Computed values

Rh3Cu in Pmmm, on the lattice of Pt3Cu
functional: WC
density of states within about 0.2 eV of the Fermi level: 1.551 states/eV per atom
mean Fermi velocity: 2.459 10⁵ m/s

In2Co3Ni3C2 in P-4m2
functional: PET-OMat-S (machine-learned potential)
bulk modulus: 197 GPa

Co5Cu3 in Fmm2
functional: SevenNet-0 (machine-learned potential)
lowest optical phonon at the zone centre (negative if imaginary): 102.6 cm⁻¹

HfTi<sub>3</sub>Si<sub>4</sub> in Pmmm, #47
functional: PBEsol
volume: 15 Å³/atom

Ca<sub>3</sub>SnO in Pm-3m, #221, at the lattice parameters of Sr<sub>3</sub>SnO
functional: HSEsol
theoretical smallest direct gap: 0.633 eV

Hf<sub>4</sub>TiB<sub>5</sub> in Immm, #71
functional: r2SCAN
theoretical band gap: 0.0 eV

TaSiC<sub>2</sub> in P3m1, #156, +0.75% equibiaxial strain in (0001)
functional: WC
theoretical band gap: 0.0 eV

TaMo3S6Se2 in Imm2, +2% uniaxial strain along [100]
functional: PBE+D3(BJ)
volume: 18 Å³/atom

ScInGe in F-43m, #216
functional: PET-MAD-S 1.6 (machine-learned potential)
remark: without LO-TO splitting
highest zone-center phonon frequency: 170 cm-1

K<sub>3</sub>B<sub>2</sub>Nb<sub>3</sub>O<sub>12</sub> in P31m, #157, +0.8% equibiaxial strain in (0001)
functional: PBEsol
mean electron effective mass: 0.57 m_e

Eu3Ni2Si in Fd-3m
functional: PBE+U
volume: 22 Å³/atom

C<sub>5</sub>SiN<sub>8</sub> in I-4, #82
functional: GLLB-SC
mean electron effective mass: 0.79 m_e

HfTi<sub>3</sub>Si<sub>8</sub> in C222, #21, +2% biaxial strain in (001), no Poisson relaxation
functional: LDA
mean distance to the nearest neighbour: 2.558 Å
shortest distance from Si to its first shell of neighbours: 2.529 Å
longest distance from Si to its first shell of neighbours: 3.320 Å

Y2Mn2N3Cl3 in P-6m2
functional: HSE06
theoretical band gap: 0.0 eV

HfNiSi in F-43m, #216
functional: PW91
volume: 16 Å³/atom

W2SSe3 in P3m1, +0.75% uniaxial strain along [1-100]
functional: r2SCAN+rVV10
volume: 20 Å³/atom

SiGe in I-4m2, #119, -1.6% equibiaxial strain in (001)
functional: HSE06@PBE
theoretical band gap: 0.9 eV
observed: Si0.5Ge0.5 (alloy, amorphous): optical gap 1.45 eV (film, hydrogenated a-Si,Ge:H, about 50 at.% Ge, glow discharge, Tauc plot)

epsilon-FeSi-type NiSi, ε = +4.5% along [110], all other strain components zero
functional: PBE
density of states within about 0.2 eV of the Fermi level: 0.373 states/eV per atom
uniaxial stress, positive in tension: 9.146 GPa

Cs<sub>2</sub>PtH<sub>3</sub>F<sub>3</sub> in Fmm2, #42
functional: LDA
theoretical smallest direct gap: 2.611 eV

BaSnHf<sub>2</sub>O<sub>6</sub> in Pmm2, #25, +1.6% biaxial strain in (001), no Poisson relaxation
functional: PBEsol
energy relative to the unstrained cell: 7.420 meV/atom
mean in-plane stress, positive in tension: 5.446 GPa

CuPt-ordered InGaSb<sub>2</sub>
functional: PBE
volume: 33 Å³/atom

CuGaSTe in R3m, #160, -1% axial strain in the [0001] direction
functional: PBEsol
remark: without LO-TO splitting
highest zone-center phonon frequency: 384 cm-1

TiSiN<sub>2</sub>O in Cc, #9, +1.2% equibiaxial strain in (001)
functional: PBEsol
lowest optical phonon at the zone centre (negative if imaginary): 152.0 cm⁻¹

FeTaP<sub>2</sub>I<sub>2</sub> in P-6m2, #187, +1.6% equibiaxial strain in (0001)
functional: PBE+D3(BJ)
strain normal to the (0001) plane: -0.183 %